| formula | space group | case | functional | remark | result |
|---|---|---|---|---|---|
| δ-gallium monoselenide | - | sheet, 2 ML | PBE+D3(BJ) | - | mean nearest-neighbour distance 2.462 angstrom; thickness t measured between outermost atomic centres 12.76 angstrom; avg. interlayer spacing 7.947 angstrom |
| SnGe₄STe₄ | #8 | neutral vacancy on the tellurium sublattice (VTe) (site 4 of 4), 30-atom host supercell, chemical potentials taken from the elemental phases | DFT (PBE) | - | defect formation enthalpy ΔH_f 2.23 eV |
| CsCd₄P₃ | #166 | - | r2SCAN+D3(BJ)-ATM | - | average volume per atom 25.9 Å³/atom |
| FeNi₂LiAl₂ | #6 | - | DFT (PBE) | - | average volume per atom 12.0 Å³/atom |
| MnCo | #187 | - | WC | - | electronic density of states near the Fermi level (within about 0.2 eV) 1.291 states/eV per atom; mean Fermi velocity ⟨v_F⟩ 3.166 10⁵ m/s |
| ordered Ge₀.₅Si₀.₅O₂ | #13 | (001) slab, thickness t = 7.0 Å | RPBE | doubtful: it includes the strain energy of another functional's geometry | surface formation energy 0.93 J/m^2 |
| V₃Bi₂ | #166 | - | DFT (PBEsol) | - | calculated E_g 0.00 eV |
| HfZrO4 | Pc | (010) surface, 5.0 Å film | DFT (PBEsol) | - | electron affinity (EA) 3.84 eV |
| HfZnO₃ | #155 | neutral oxygen interstitial (Oᵢ), 40-atom host supercell, chemical potentials taken from the elemental phases | SevenNet-l3i5+D3(BJ) (machine-learned potential) | - | defect formation enthalpy ΔH_f 1.44 eV |
| beta-gallium mononitride | - | (110) slab, thickness t = 7.9 Å | DFT (PBEsol) | - | surface formation energy 1.96 J/m^2 |
| NbNiSi | #131 | (101) slab, thickness t = 13.2 Å | DFT (PBE) | - | surface formation energy 1.55 J/m^2 |
| ZrTiSeS₃ | #38 | - | DFT (PBEsol) | - | average volume per atom 21.6 Å³/atom |